Formula, Space group, Method, Result
triclinic LiV4O10, "P1, no. 1", r2SCAN+U shifted to the HSE06 gap, 589 nm refractive index for polarization 53° off the c-axis 2.03; refractive index n at 31° from [100] (λ = 589 nm) 2.21; RI at 589 nm (vibration direction 49° from b) 2.48
rhombohedral Na4CeAc3S8, "R-3m, no. 166", r2SCAN+rVV10 shifted to the HSE06 gap, n(E ⊥ c) at 589 nm 2.10; index of refraction for c-polarized light (589 nm) 2.01
K3Tm2BiSe6, C2/m, r2SCAN+rVV10 shifted to the HSE06 gap, refractive index along c* at a wavelength of 589 nm 2.50; index of refraction for b-polarized light (589 nm) 2.74; refractive index at 589 nm for light polarized along a 2.74
monoclinic NaUICl4, "C2/m, no. 12", r2SCAN+U shifted to the HSE06 gap, index of refraction for b-polarized light (589 nm) 1.71; refractive index n at 5° from [100] (λ = 589 nm) 1.71; refractive index at 589 nm approximately along c* 1.78